DFT results

Calculations on Ag2CsCl3 in Cmcm, #63 with SevenNet-l3i5 (machine-learned potential) yield a volume of 33.7 Å³ per atom. Calculations on a (001)-oriented surface of VNbSi in Pnma, #62 (7.9 Å thick film) with N12 yield a calculated band gap of 0.00 eV.